DFT results

Formula	Symmetry	Case	Functional	Remark	Surface energy σ [J m⁻²]
Te<sub>2</sub>Se (021) surface	P2<sub>1</sub>2<sub>1</sub>2	-	r2SCAN	-	0.08
RhSm<sub>2</sub>Ca<sub>5</sub> (101) surface	P2<sub>1</sub>/m	-	PBEsol	-	0.61
Ga<sub>5</sub>PtEr (112) surface	P4/mmm	-	r2SCAN	-	0.89
GaSi<sub>2</sub>Se (01-16) surface	P3m1	-	r2SCAN+rVV10	may be polar	1.18
VNbO<sub>5</sub> (100) surface	P4	-	r2SCAN+rVV10	-	0.94
Al<sub>2</sub>GeTe (110) surface	I-42d	-	r2SCAN	-	0.68
NiSn(BO3)2	R-3	(10-14) surface	r2SCAN+U	-	1.05
AlMn<sub>2</sub>Na<sub>5</sub>F<sub>12</sub> (010) surface	P2<sub>1</sub>/c	-	r2SCAN+U	-	0.56
NiCs<sub>2</sub>Te<sub>2</sub> (201) surface	Pbam	treated as non-magnetic	r2SCAN+rVV10	-	0.42
zinc silicon diarsenide (ZnSiAs<sub>2</sub>)	R3m	(0001) face	r2SCAN+rVV10	-	0.60
Zr<sub>2</sub>HfO (210) surface	Pnna	-	r2SCAN	-	1.86
Mg<sub>6</sub>Sr<sub>3</sub>Si<sub>5</sub> (12-33) surface	P6<sub>3</sub>/m	-	r2SCAN	may be polar	0.89
SnLaPb<sub>2</sub>TlSe<sub>4</sub>S (11-20) surface	R3m	-	r2SCAN	-	0.47
Al5BiSb4	R3m	(11-26) slab	r2SCAN+rVV10	perhaps lowered by a distortion	0.86
Tl2GeTe4	Pnma	(201) surface	r2SCAN+rVV10	-	0.33
Ca<sub>5</sub>YPbCBiO (100) surface	Pmmm	-	r2SCAN	-	0.96